At the a learned potential, quasi-harmonic to first order, on a structure that the potential relaxed and DFT didn't level, CuSc₂S₄ (Fd3̄m, No. 227) shows a mean linear thermal expansivity at 300 K calculated with a machine-learned force field (MLFF) of 8.4 10⁻⁶/K, a MLIP-predicted mean CLTE, 300 K to 1000 K of 9.3 10⁻⁶/K, an average Grüneisen parameter at 300 K from a machine-learning potential of 1.10, a thermal pressure coefficient at 300 K from a machine-learning potential of 2.06 MPa/K, an αa(300 K) from a machine-learned interatomic potential of 8.4 10⁻⁶/K and a linear thermal expansivity parallel to b at T = 300 K (machine-learned force field) of 8.4 10⁻⁶/K.
At the DFT-r2SCAN level, HfN₆ (P6₃/m, No. 176) shows a ΔEf of -0.04 eV/atom.
According to r2SCAN+rVV10, K₂CuAs (Cmcm, No. 63) has a ΔEf of -0.45 eV/atom.
At the DFT-r2SCAN level, KCO₂(NO₃) (Cm, No. 8) shows a ΔEf of -1.14 eV/atom.
At the r2SCAN+rVV10 level, Cs₃SiS₃ (C2/m, No. 12) shows an average volume per atom of 33.7 Å3/atom.
At the DFT-r2SCAN level, AgHgPb₄ (I422, No. 97) shows a ΔEf of 0.03 eV/atom.
According to DFT-r2SCAN, YbGaH (Cmcm) has a ρ of 8.48 g/cm^3, an energy relative to competing phases of 58 meV atom⁻¹, a crystal binding energy relative to isolated atoms of 3.03 eV/atom and a total DOS at the Fermi energy of 0.60 per eV per atom.
At the r2SCAN+rVV10 level, Ag₂MgGeTe₄ (I4̄, No. 82) shows a mh* along the heaviest direction of 0.64 m_0, an energy separation to the next band at the valence band maximum of 0.12 eV, a closest approach in energy of the next band to the lowest conduction band in the vicinity of the CBM of 1.29 eV, a smallest separation ΔE_min to the next band for near-edge hole states of 0.06 eV and a largest effective mass of either carrier type along any direction of 0.64 m_0.
At the DFT-PBEsol level, LaCo₂NiB₂ (Cmmm, No. 65) shows an average volume per atom of 11.2 Å3/atom.
At the HSE06 with spin-orbit coupling level, HTeO₂F (P2₁2₁2₁, No. 19) shows an Eg^dir − Eg (HSE06+SOC) of 0.05 eV and a HSE06 VBM valley splitting of 20 meV.
At the DFT-HSE06 level, Ca₂ScAsO₆ (R3̄, No. 148) shows a calculated direct band gap of 5.59 eV and a ρ of 4.40 g/cm^3.
According to DFT-r2SCAN, ThBeAl (P6̄m2, No. 187) has a largest atom-resolved magnetic moment of 0.14 μB, a saturation magnetization of 0.11 T and a magnitude of the spin polarization at the Fermi level of 0.0 %.
According to DFT-r2SCAN, rock-salt YSb has a ρph(300 K) along the best-conducting direction (r2SCAN) of 24.29 uOhm cm.
At the vdW-DF-cx level, Pb₂TaS₂ (R3̄m, No. 166) shows an average volume per atom of 23.0 Å3/atom.
At the phonons alone in PBEsol, at 300 K level, NaYbIn₄ (P6̄m2, No. 187) shows an electron λ_mfp(300 K) of 8.9 nm.
According to r2SCAN+rVV10, Pb4MnSe5 (R-3m) has a mh* along the heaviest direction of 0.20 m_0, a density of states effective mass of holes mdh of 0.16 m_0, an energy separation to the next band at the valence band maximum of 1.13 eV and a smallest separation ΔE_min to the next band for near-edge hole states of 0.81 eV.